GeSi7 (Pmm2) by GLLB-SC → calculated minimum direct energy gap 1.079 eV
Cu2BeCl4 (I-42m) by GFN1-xTB (tight binding) → V/N 21.5 A^3/atom
CaSiTeO6 (P-6c2), +3% uniaxial strain along [0001] by DFT-PBEsol → ΔE vs. the undeformed cell 4.741 meV/atom, uniaxial tensile stress (negative in compression) 4.172 GPa
TaNb3AsBi3 (Pmm2), -1.2% uniaxial strain along [010] by r2SCAN+SOC → calculated band gap Eg 0.00 eV
Ga4NAs2Sb (I-42m) by GLLB-SC (remark: doubtful) → hole effective mass mh* harmonically averaged over directions 0.123 mₑ
B3 BeS by rVV10 → total energy per atom referenced to the wurtzite (B4) structure -8.27 meV/atom
Cs2NaTaTe3Se (Cm) by DFT-PBEsol → formation energy -0.79 eV atom⁻¹
ZnAgMgSr (R3m) by MACE-MPA-0 (machine-learned potential) → formation energy -0.22 eV atom⁻¹
Hg5Se2Te3 (R3m), +1.5% uniaxial strain along [1-100] by GAM → V/N 37.0 A^3/atom
KRbP2F8 (C2) by DFT-r2SCAN → static εr 6.3
LaTiBiO6 (P312) by DFT-PBEsol (remark: without LO-TO splitting) → maximum zone-center phonon frequency (no LO-TO splitting) 630 cm⁻¹
Mg3SSe2 (P3m1) by r2SCAN+D3(BJ)-ATM → lowest ω_opt(Γ) (< 0 if imaginary) 35.08 cm⁻¹, ⟨ε∞⟩ 4.092, direction-averaged n(0) 2.023, double refraction (ne − no) 0.022
ZnYAgCa (P4mm) by DFT-r2SCAN → density 5.237 g/cm3, nearest-neighbor distance averaged over all atoms 3.098 Å, a-axis lattice constant 3.616 Å, lattice constant c 7.329 Å, average distance from the Ag site to its 14 nearest neighbors 3.366 Å
PtNb4 (Fmmm), on the lattice of Nb4Ni by DFT-r2SCAN (remark: without LO-TO splitting) → maximum zone-center phonon frequency (no LO-TO splitting) 234 cm⁻¹
BiTaLi2O6 (R3), +0.5% biaxial strain in the (0001) plane by DFT-HSE06 → calculated band gap Eg 3.05 eV
AuKSe (Cmcm) by DFT-r2SCAN (remark: doubtful) → average electron effective mass 0.41 mₑ
Ba4SrAu2O8 (I4/mmm) by DFT-r2SCAN → formation energy -2.10 eV atom⁻¹
Ti4PAsBiSb (P2/m), +3% biaxial strain in the (001) plane, other dimensions held by MACE-MPA-0 (machine-learned potential) → ΔE vs. the undeformed cell 18.33 meV/atom, mean biaxial stress (tension positive) 4.822 GPa
CoCN2 (P63/mmc) by optB86b-vdW → density of electronic states g(E) within roughly 0.2 eV on either side of the Fermi level 0.367 states/eV per atom
RuFe3Si4 (Im-3m) by DFT-PBEsol → V/N 10.9 A^3/atom
ScAlN2 (P4/nmm) by DFT-PBEsol (remark: without LO-TO splitting) → maximum zone-center phonon frequency (no LO-TO splitting) 772 cm⁻¹
AlZnPdRh (P4mm), at 3 GPa by DFT-PBEsol → lowest ω_opt(Γ) (< 0 if imaginary) 130.8 cm⁻¹
MnRb2Br4 (I4/mmm) by DFT-HSE06 (remark: not the ground state) → maximum spin magnetic moment on a single atom 4.678 μ_B
AlIr2TiY (I-4m2) by DFT-r2SCAN → formation energy -0.98 eV atom⁻¹